Simulation summary

When a surface Al atom (bonded to 6 Ru and 2 Al, and to F of the adsorbate; 0.1 Å above the adsorbate-free surface's top heavy atom; one of 2 alike) beside intact adsorbed WF6 on RuAl(110) (clean surface) (coverage 1.00 per nm²) is calculated with r2SCAN+rVV10 (remark: partly dissociated, with a bond stretched by over 18%; at best metastable, as a reacted form is lower), the shortest bond length Al-Ru is 2.52 Å, the longest bond length Al-Ru is 2.74 Å, the shortest bond length Al-Al is 2.90 Å, the longest bond length Al-Al is 3.01 Å and the bond length Al-F (to the adsorbate) is 1.89 Å.